First-principles data

Calculations on the elementary step cyclo[C(CH₂CH₃)CH₂CH₂CH₂CH₂]* → cyclo[C(CH₂CH₃)CH₂CH₂CH₂CH]* + H* on the Al/Co-terminated CoAl(110) surface with RPBE//rev-vdW-DF2 (remark: not checked against measurements) yield an energy change of the surface reaction, each species adsorbed on its own of -0.80 eV.

Calculations on the reaction pyridine → C5H4N* + H* (by C-H scission) on amorphous WO3 with 4.1 OH per nm² (a model of tungsten's native oxide) (1.46 nm² cell, gas at 10 Pa) with transition-state theory on optB88-vdW//r2SCAN+rVV10 (remark: r2SCAN+rVV10 missed its lab check on sticking probabilities; a lower path may exist; one patch of a glass that a learned potential made; the product can fall back, so it assumes a further step that takes 1 s; with estimated vibrations) yield a log10 of net reaction events per site per second at 150 °C, disregarding competing reactions of -19.2, a log10 of net reaction events per site per second at 250 °C, disregarding competing reactions of -17.2, a log10 of net reaction events per site per second at 350 °C, disregarding competing reactions of -16.4 and a log10 of net reaction events per site per second at 450 °C, disregarding competing reactions of -15.9.

Calculations on non-polar orthorhombic (Pbcn) Hf0.5Zr0.5O2 with Sc on 12.5% of the cation sites and Nb on 12.5% of the cation sites (stress-free, one quasi-random Hf12Zr12Sc4Nb4O64 cell) with DFT (LDA) (remark: not checked against measurements) yield an energy relative to the polar orthorhombic Pca2_1 phase of 115.7 meV per formula unit.

With HSE06+rVV10 on r2SCAN+rVV10 geometries, we obtain for one Ti atom on a free-standing pristine PtSe₂ monolayer with the octahedral 1T structure (remark: not checked against measurements; may not be converged; a trap on the path costs more to leave) a ΔE‡ for passage through the sheet, relative to the landing site of 0.23 eV.

Calculations on substitutional Ti on Si sites at the (114)[1-10] symmetric tilt grain boundary of C11b-WSi₂ (area per solute atom of 0.82 nm²) with DFT-r2SCAN (remark: not checked against measurements) yield a Rice-Wang strengthening energy per solute atom (positive = strengthening, negative = embrittling), solute in its most stable site on either fracture surface of -0.34 eV, a change in the Griffith work of interfacial separation due to the solute (most stable site on either fracture surface) of -0.07 J/m2 and a surface segregation energy from a substitutional site in bulk WSi₂, solute at its most stable site on either fracture surface (negative if bound) of -1.82 eV.

Calculations on a surface Ta atom (bonded to 6 N; 2.9 Å below the surface's top heavy atom; one of 12 alike) of bare θ-TaN(0001), ending in Ta with PBEsol ΔSCF on r2SCAN+rVV10 geometries (remark: its lab check passed, but had no case like this) yield a binding energy offset of the tantalum 4f7/2 photoemission peak from the substrate's own peak of -0.13 eV.

Calculations on the aqueous oxidation of the Si-Si bond of SiH2(SiH3)-SiH3 (a cluster model of silicon) by H2O2 with H3O⁺ (3 further explicit waters, etchant at 1 mol/L, its parts already together, one-step oxidation) with r2SCAN-D4/SMD//B3LYP-D4 (remark: this method missed its lab check) yield a free energy of the pre-reaction complex with respect to the isolated reactants at 25 °C of 26.0 kJ/mol, a Gibbs energy of the transition state relative to the separated reactants (2 Si-O bonds form, Si-Si breaks, O-O breaks and 2 H transfers, 25 °C) of 80.7 kJ/mol and a Gibbs free energy of the product complex relative to the separated reactants at 25 °C of -460.1 kJ/mol.

Calculations on the reaction O-H* + SiMe3(NC4H8) → O-SiMe2(NC4H8)* + CH4 (first ligand exchange) on a-SiO₂ with 4.1 OH/nm² (periodic surface cell, 1.45 nm²) with r2SCAN+rVV10 (remark: not checked against measurements; one patch of a glass that a learned potential made; the reference surface relaxed to a lower form) yield a reactant adsorption energy (negative if bound) of -1.15 eV, an E(separated products) − E(separated reactants) of -1.80 eV, a ΔE_rxn from the separated reactants to the separated products, at the most favourable site found of -2.32 eV, a reaction energy ΔE, separated reactants → adsorbed products (before desorption) of -1.94 eV and an E_des (product) of 0.14 eV.